DFT results

* monoclinic SrBe4O5 in #5: HSEsol calculated Eg (direct) 6.07 eV, crystallographic density Dx 3.61 g/cm3, decomposition energy (negative if stable) 25 meV per atom